Calculated properties

Sr<sub>3</sub>Ta<sub>6</sub>Si<sub>4</sub>O<sub>26</sub> (space group P-62m, #189), vacancy on the Si sublattice (V<sub>Si</sub>) by r2SCAN with HSE06 band edges → (4+/3+) charge transition level above the VBM 0.73 eV, (4+/3+) charge transition level below the CBM 3.98 eV
CaFe<sub>2</sub>AsP (space group I4mm, #107) by r2SCAN → Néel temperature 284 K
γ-germanium nitride (space group Fd-3m), Nd on the Ge site, Wyckoff 8a, (x, y, z) = (0.12, 0.12, 0.12), μi fixed by the compound's decomposition products by r2SCAN with HSE06 band edges → formation energy at the VBM for charge state +3 3.47 eV
SrIrF<sub>6</sub> (space group R-3, #148) by r2SCAN → electric field gradient V<sub>zz</sub> at Ir 46.2 ×10²¹ V/m², η<sub>Q</sub>(Ir) 0.00
AgHgCl (space group Pmn21) by r2SCAN+rVV10 shifted to the HSE06 gap → real refractive index (589 nm) 1.86
SrIrIn (space group Pnma) by r2SCAN → absolute value of the nuclear quadrupole coupling constant of iridium 214 MHz, position of the highest-frequency peak in the iridium NQR spectrum 121 MHz
Au<sub>6</sub>In<sub>2</sub>Si (space group R-3m, #166), 197Au Mössbauer resonance by r2SCAN → nuclear quadrupole splitting of Au -1.11 mm/s, electric field gradient V<sub>zz</sub> at Au -9.89 ×10²¹ V/m², η<sub>Q</sub>(Au) 0.58
Sr4CdZn (space group P4/mmm) by r2SCAN → plasma energy 3.09 eV, RMS Fermi velocity 5.29 ×10⁵ m/s, ρλ 30.3 ×10⁻¹⁶ Ω m², lowest Drude plasma frequency 2.51 eV, ω<sub>p</sub>,max 3.34 eV, resistivity–mean free path product along the best axis 25.0 ×10⁻¹⁶ Ω m²
Y<sub>2</sub>Pt<sub>3</sub>AuGa<sub>4</sub> (space group P-4m2, #115), 197Au Mössbauer resonance by r2SCAN → nuclear quadrupole splitting of Au 0.69 mm/s, electric field gradient V<sub>zz</sub> at Au 6.49 ×10²¹ V/m², η<sub>Q</sub>(Au) 0.00
Rb<sub>2</sub>BiMg<sub>3</sub>F<sub>12</sub> (space group R-3m, #166) by r2SCAN shifted to the HSE06 gap → optical anisotropy Δn in the long-wavelength limit 0.002, optical anisotropy Δn (589 nm) 0.033, lowest photon energy with direct absorption coefficient α<sub>dir</sub> ≥ 1 μm⁻¹ 1.59 eV
ilmenite LiNbO<sub>3</sub>, antisite Nb on the Li sublattice (Nb<sub>Li</sub>), in the growth that favours it most by r2SCAN with HSE06 band edges (remark: further charges may be stable) → formation energy at the VBM for charge state -2 11.70 eV, formation energy at the VBM for charge state -3 16.55 eV, formation energy at the VBM for charge state -4 21.58 eV
Sc<sub>2</sub>(SeO<sub>3</sub>)<sub>3</sub> (space group P6<sub>3</sub>/m, #176), at 300 K by r2SCAN → median heat-carrier lifetime in the most thermally conductive direction 4.6 ps
melt-quenched amorphous Cu<sub>59</sub>B<sub>21</sub>Pd<sub>13</sub>Zr<sub>7</sub> by r2SCAN (remark: a learned potential made the glass; the density missed its lab check) → Young's modulus 99.291 GPa, mean coordination by solid-angle shells 11.707, mean bond length by solid-angle shells 2.528 Å
Ca<sub>2</sub>CdAs<sub>2</sub> (space group Cmc2<sub>1</sub>, #36) by r2SCAN + spin-orbit coupling → n<sub>i</sub>(600 K) 5.7e+13 per cm³
Ca<sub>3</sub>CoN<sub>3</sub> (space group Cmcm, #63) by r2SCAN + spin-orbit coupling → Co orbital moment for magnetization along the b axis 0.055 μB, Co orbital moment for magnetization along the c axis 0.012 μB
melt-quenched amorphous Co<sub>68</sub>Ga<sub>20</sub>Zr<sub>12</sub> by r2SCAN (remark: a learned potential made the glass; the density missed its lab check) → mean coordination by solid-angle shells 12.285, mean bond length by solid-angle shells 2.627 Å
YPu<sub>4</sub>O<sub>10</sub> (space group I4/m, #87) by HSE06 → computed bandgap 0.88 eV
B1 BaO, substitutional C impurity at the O site (C<sub>O</sub>) by r2SCAN with HSE06 band edges (remark: further charges may be stable) → (4+/2+) charge transition level above the VBM 2.05 eV, (4+/2+) charge transition level below the CBM 1.27 eV, (2+/0) charge transition level above the VBM 2.20 eV, (2+/0) charge transition level below the CBM 1.12 eV
FeSbO<sub>2</sub>At (space group P2<sub>1</sub>/m, #11) by r2SCAN+rVV10 shifted to the HSE06 gap → direct-transition absorption coefficient α(589 nm) 7.2 per μm
La<sub>2</sub>Co<sub>2</sub>Ga<sub>2</sub>N (space group C2/m, #12) by r2SCAN (remark: With all its spins parallel, the crystal lies 6.1 meV per spin above this order in r2SCAN, which is far less than in the model. So its spins don't follow the model, and none of these values can be relied on) → Curie–Weiss θ 109 K
ReNCl<sub>4</sub> (space group I4, #79) by r2SCAN+rVV10 → one-dimensional r.m.s. amplitude of vibration of rhenium atoms at 298 K 0.109 Å, one-dimensional r.m.s. amplitude of vibration of nitrogen atoms at 298 K 0.137 Å, one-dimensional r.m.s. amplitude of vibration of chlorine atoms at 298 K 0.149 Å
HfCrGe (space group Pnma) by r2SCAN → Néel temperature 1000 K, maximum magnon propagation speed 98 km s⁻¹, slowest magnon speed 79 km s⁻¹
Li2MnVSe4 (space group P2/m) by r2SCAN → electric field gradient V<sub>zz</sub> at Mn 0.76 ×10²¹ V/m², η<sub>Q</sub>(Mn) 0.06, absolute value of the nuclear quadrupole coupling constant of manganese 6.04 MHz, position of the highest-frequency peak in the manganese NQR spectrum 1.81 MHz, electric field gradient V<sub>zz</sub> at V -4.55 ×10²¹ V/m², η<sub>Q</sub>(V) 0.61
SrIr<sub>3</sub>Si<sub>2</sub> (space group P6/mmm, #191) by r2SCAN → luminous transmittance of a 10 nm thick film 31 %
Ir(001)/rhombohedral trifluoride-type AlF<sub>3</sub>(10−10) stack by r2SCAN+rVV10 → interface spacing 1.92 Å
K2CdO2 (space group Pbcn), Li on Cd's site, in the growth that favours it most by r2SCAN with HSE06 band edges → formation energy at the VBM for charge state 0 0.83 eV
ErPS (space group Pnma, #62) by r2SCAN → polaron effective mass m*<sub>p</sub> (electron) 0.31 m₀
Zn<sub>4</sub>In<sub>2</sub>O<sub>7</sub> (space group P6<sub>3</sub>/mmc, #194) by r2SCAN + spin-orbit coupling (remark: The undoped crystal's own electrons and holes change the coefficient by 10 μV/K or more up to 10¹⁸ per cm³ at 900 K, and the second set's often at heavier doping and lower temperature too. Those values hang on the gap, and on giving electrons and holes the same relaxation time. r2SCAN usually makes a gap too narrow) → σ/τ at zero doping and T = 600 K 0.00018 ×10¹⁸ per Ω m s, σ/τ at zero doping and T = 900 K 0.012 ×10¹⁸ per Ω m s
Ba5As2OS (space group Cmc21), electrons by r2SCAN + spin-orbit coupling (remark: The undoped crystal's own electrons and holes change the coefficient by 10 μV/K or more up to 10¹⁸ per cm³ at 900 K, and the second set's often at heavier doping and lower temperature too. Those values hang on the gap, and on giving electrons and holes the same relaxation time. r2SCAN usually makes a gap too narrow. HSE06 gives these bands a gap of 1.12 eV) → Seebeck coefficient at 600 K and a carrier concentration of 1e+21 cm⁻³ -37 μV K⁻¹
InAlN (31.25% In)–AlGaN (6.25% Al) heterointerface on In<sub>0.3125</sub>Al<sub>0.6875</sub>N(0001) by HSE06 + spin-orbit coupling (remark: this method failed a lab check: barrier for holes) → valence band offset ΔE<sub>v</sub> (positive if lower in Al<sub>0.0625</sub>Ga<sub>0.9375</sub>N) -0.240 eV
melt-quenched amorphous Fe<sub>81</sub>P<sub>13</sub>C<sub>6</sub> by r2SCAN (remark: a learned potential made the glass) → Young's modulus 138.113 GPa
Ba2Cu2US5 (barium copper uranium sulfide) (space group C2/m) by r2SCAN and HSE06 → wavenumber ν̃ of the most intense IR line 187 1/cm